DFT results

With r2SCAN meta-GGA, we obtain for monoclinic Gd₅Ir₂ (C2/c) a logarithmic volume derivative of the magnetic moment of 0.09 and a bulk modulus of elasticity of 63.6 GPa.